Calculated properties

tetragonal cadmium mercury telluride CdHg<sub>4</sub>Te<sub>5</sub>(100) slab (I-4m2), slab thickness = 4.6 Å; DFT (PBEsol); surface energy 0.17 J/m²
trigonal Al<sub>4</sub>P<sub>2</sub>AsSb (P3m1); DFT (PBEsol); energy of formation -0.37 eV per atom
monoclinic copper nickel tin oxide Cu<sub>2</sub>NiSnO<sub>4</sub> (P2/m), neutral O<sub>i</sub> defect, 32-atom simulation cell; N12; net spin moment of the cell 9.947 μB; largest spin moment on one atom 1.483 μB
tetragonal intermetallic Sc<sub>3</sub>Zn<sub>2</sub>In (P4/mmm); DFT (r2SCAN); density of states within about 0.4 eV of the Fermi level 0.655 states/eV per atom
monoclinic intermetallic TiAu<sub>9</sub> (C2/m), Pd<sub>Au</sub> defect (site 2 of 5), 1/27 substitution; GAM (remark: doubtful: it includes the strain energy of another functional's geometry); substitution energy -0.45 eV
tetragonal palladium gold arsenide Pd<sub>5</sub>AuAs (P4/mmm); rMS-RPBEl; density of states within about 0.4 eV of the Fermi level 0.573 states/eV per atom
WRh (P4/mmm), (101) surface, 8.9 Å film; DFT (PBEsol); density of states within about 0.2 eV of the Fermi level 0.946 states/eV per atom
orthorhombic barium magnesium copper antimonide Ba<sub>2</sub>MgCu<sub>3</sub>Sb<sub>4</sub> (C222), Li<sub>Cu</sub> defect (4-fold site), 1/9 substitution; DFT (r2SCAN); substitution energy -1.36 eV
PtSSe (Cm), sheet, 2 layers; DFT (r2SCAN) (remark: doubtful); ionization potential 5.63 eV
trigonal hafnium tantalum carbide HfTa<sub>5</sub>C<sub>6</sub> (P-3m1), neutral Hf<sub>Ta</sub> defect (site 2 of 3), supercell size: 48 atoms, reference: pure elements; r²SCAN+SOC (remark: doubtful: it includes the strain energy of another functional's geometry); defect formation energy -1.00 eV
Sr4Ag (I4/m), (101) surface, 11.2 Å film; r²SCAN+D3(BJ)-ATM+SOC; work function 2.49 eV
Ag2HgSiSe3Te (Cm), Br substituting for Se (site 2 of 2), 1 in 12; optPBE-vdW (remark: doubtful: it includes the strain energy of another functional's geometry); substitution energy -0.29 eV
rhombohedral YAlCO(11-20) slab (R-3m), slab thickness = 8.6 Å; MACE-MPA-0 (machine-learned potential); surface energy 1.56 J/m²
monoclinic Bi<sub>2</sub>AsS<sub>2</sub> (C2/m), Sb<sub>Bi</sub> defect (3-fold site), x_Sb = 5%; DD-r²SCANH; calculated widest gap near the Fermi level 0.824 eV; calculated gap between filled and empty levels 0.824 eV
monoclinic CaZrSi<sub>2</sub>O<sub>7</sub> (C2); DFT (r2SCAN); bulk modulus 148 GPa
Li4WO5 (P-1), Pb substituting for Li (site 2 of 5), 1 in 16; EV93; net spin moment of the cell 0.995 μB; largest spin moment on one atom 0.209 μB
cubic intermetallic Ta<sub>6</sub>PdPt (Pm-3); WC (remark: doubtful: the average over energy may be far from the value at the Fermi level itself, and can even change the other way); density of states within about 0.4 eV of the Fermi level 0.985 states/eV per atom
NbTi2Mo2S10 (Cm), sheet, 2 layers; DFT-LDA; density of states within about 0.2 eV of the Fermi level 0.542 states/eV per atom
tetragonal ZrCuGeAs(100) slab (P4/nmm), slab thickness = 7.4 Å; DFT-LDA; work function 4.77 eV
trigonal V<sub>2</sub>W<sub>3</sub>C<sub>2</sub>N<sub>3</sub> (P3m1); DFT (PBEsol); density of states within about 0.4 eV of the Fermi level 0.257 states/eV per atom
monoclinic cadmium zinc selenide CdZn<sub>2</sub>Se<sub>3</sub>(010) slab (Cc), slab thickness = 6.1 Å; mBEEF (remark: doubtful: it includes the strain energy of another functional's geometry); surface energy 0.35 J/m²
orthorhombic Hf<sub>3</sub>CP (Cmcm); hybrid DFT (HSE06); density of states within about 0.4 eV of the Fermi level 0.295 states/eV per atom
rhombohedral Y<sub>8</sub>C<sub>3</sub>N (R-3m); MACE-MPA-0 (machine-learned potential); energy of formation -0.54 eV per atom
tetragonal intermetallic Rh<sub>4</sub>Co<sub>5</sub>(110) slab (I4/mmm), slab thickness = 10.8 Å; rev-vdW-DF2; net moment 1.18 μB per atom
CoAuCuSn3 (P-3m1), Pd substituting for Cu, 1 in 6; PET-OMat-S (machine-learned potential); substitution energy -0.92 eV
monoclinic intermetallic Ca<sub>3</sub>Mg<sub>7</sub>Ag<sub>4</sub> (C2/m), neutral Vac<sub>Ca</sub> defect (14-fold site), 42-atom simulation cell; DFT (r2SCAN); density of states within about 0.4 eV of the Fermi level 0.492 states/eV per atom
rhombohedral intermetallic Mg<sub>4</sub>Pt<sub>3</sub> (R-3m); DFT (r2SCAN); lattice constant a 4.451 Å; lattice constant c 21.28 Å; density 9.311 g/cm³; mean distance to the nearest neighbour 2.670 Å; shortest distance between two atoms 2.655 Å
CdBr2 (R-3m), sheet, 2 layers; CHGNet 0.3.0+D3(BJ) (machine-learned potential); cleavage energy 0.21 J/m²
monoclinic TaMoS<sub>2</sub>Te<sub>2</sub> (Pm), 2D form, 3-layer; r²SCAN+rVV10 (remark: doubtful); work function 4.97 eV
rhombohedral scandium rhodium silicide ScRh<sub>3</sub>Si<sub>7</sub> (R-3c), Ge<sub>Si</sub> defect (8-fold site), 1/28 substitution; r²SCAN+D3(BJ); density of states within about 0.4 eV of the Fermi level 0.194 states/eV per atom
Mo2Ni (I4/mcm), (101) surface, 5.5 Å film; DFT (r2SCAN); mean distance to the nearest neighbour 2.430 Å; distance between the film's outermost nuclei 3.953 Å; shortest distance between two atoms 2.407 Å
TiSnPt2S8 (P3m1), neutral Pt vacancy (site 2 of 2), 36-atom cell, from the pure elements; rVV10 (remark: doubtful); defect formation energy 4.32 eV